First-principles data

bare Si(001)-(2×1) surface with rebonded SB steps, reaction C2H2(g) → C2H2* (addition to dangling bonds; one C atom bonds to each site) at the two atoms of the upper terrace's last dimer (bare Si and bare Si), 4.73 nm² supercell; r2SCAN+rVV10 (remark: the steps were kept buckled, though a level form with spins is lower in some methods); ZPE correction to the reaction energy, separated reactants → product: 0.14 eV